{"compound": "tetragonal K2In3", "space_group": "I4/mmm", "method": "evGW0@r2SCAN", "computed smallest direct gap [eV]": 0.796}
{"compound": "Mg4Zn3CdSe8", "space_group": "C2", "system": "+1.5% uniaxial strain along [001]", "method": "r2SCAN0", "computed smallest direct gap [eV]": 3.816}
{"compound": "orthorhombic MgPb3S3Se", "space_group": "Pmmm", "method": "HSE03", "computed smallest direct gap [eV]": 0.460}
{"compound": "monoclinic C12H12O4", "space_group": "C2/m", "system": "at 4.5 GPa", "method": "DD-r2SCANH", "computed smallest direct gap [eV]": 7.327}
{"compound": "trigonal Ba2CaSe3", "space_group": "P-3m1", "method": "OFR2", "computed smallest direct gap [eV]": 2.407}
{"compound": "monoclinic BiSb3S2Se2Te2", "space_group": "Pm", "system": "-1.2% uniaxial strain along [100]", "method": "GLLB-SC", "computed smallest direct gap [eV]": 0.705}
{"compound": "hexagonal tripotassium bismuthide", "space_group": "P6_3/mmc", "system": "at 2 GPa", "method": "DFT (r2SCAN)", "computed smallest direct gap [eV]": 0.655}
{"compound": "monoclinic HfSnS3Se", "space_group": "Pm", "method": "HSE06+D3(BJ)", "computed smallest direct gap [eV]": 1.326, "hole effective mass (harmonic mean over directions) [m₀]": 0.490}
{"compound": "orthorhombic Rb2CdGe", "space_group": "Cmcm", "method": "hybrid DFT (HSE06)", "computed smallest direct gap [eV]": 0.695}
{"compound": "trigonal MoW3S7Se", "space_group": "P3m1", "method": "GFN1-xTB (tight binding)", "remark": "doubtful: it relaxed to a cell whose proportions differ from the given one's by over 8%", "computed smallest direct gap [eV]": 0.637}
{"compound": "rhombohedral SnBi2ZrO6", "space_group": "R3", "method": "r2SCAN50", "computed smallest direct gap [eV]": 5.520}
{"compound": "orthorhombic MgAl2Te4", "space_group": "Ama2", "method": "DFT (PBEsol)", "computed smallest direct gap [eV]": 1.015}
{"compound": "monoclinic Cs2K2Zn4Sb3P", "space_group": "Cm", "system": "+0.8% uniaxial strain along [001]", "method": "hybrid DFT (HSE06)", "computed smallest direct gap [eV]": 0.743, "ΔE vs. the undeformed cell [meV/atom]": 0.421, "applied uniaxial stress (σ > 0 for tension) [GPa]": 0.576}
{"compound": "orthorhombic cadmium diarsenide", "space_group": "Pna2_1", "method": "revPBE0", "computed smallest direct gap [eV]": 2.325}
{"compound": "monoclinic C5H5NO3S", "space_group": "P2_1/c", "system": "at 4 GPa", "method": "DD-RSH-CAM", "computed smallest direct gap [eV]": 5.603}
{"compound": "triclinic C9H8BrNO", "space_group": "P-1", "method": "r2SCAN0", "computed smallest direct gap [eV]": 5.027}
{"compound": "monoclinic Sr2GeTe4", "space_group": "P2_1/m", "system": "on the lattice of Ba2GeTe4", "method": "DFT (PBEsol)", "remark": "doubtful: the gap is so narrow that the bands may be crossed or inverted", "computed smallest direct gap [eV]": 0.284}
{"compound": "monoclinic C20H8N2S4", "space_group": "P2_1/c", "system": "at 0.5 GPa", "method": "DFT-LDA", "computed smallest direct gap [eV]": 1.927}
{"compound": "trigonal KCdBiBr6", "space_group": "P312", "method": "DD-RSH-CAM", "computed smallest direct gap [eV]": 5.480}
{"compound": "In3GaTeS3", "space_group": "Pm", "system": "-1% biaxial strain in the (001) plane", "method": "DFT (r2SCAN)", "computed smallest direct gap [eV]": 1.537}
{"compound": "rhombohedral KTlI2", "space_group": "R-3m", "system": "at 6 GPa", "method": "DFT-LDA", "computed smallest direct gap [eV]": 2.612}
{"compound": "hexagonal RbPbBi", "space_group": "P6_3mc", "system": "+2% biaxial strain in the (11-20) plane", "method": "PBE0", "computed smallest direct gap [eV]": 1.078}
{"compound": "monoclinic HfGe2Si3N8", "space_group": "Cc", "method": "hybrid DFT (HSE06)", "computed smallest direct gap [eV]": 4.534}
{"compound": "In2GaSe2S", "space_group": "P3m1", "system": "at 0.5 GPa", "method": "rev-vdW-DF2", "computed smallest direct gap [eV]": 0.311}